First-principles data

LuSBr (P2_1/c) by r²SCAN → shear modulus μ 28 GPa, Young's modulus 71 GPa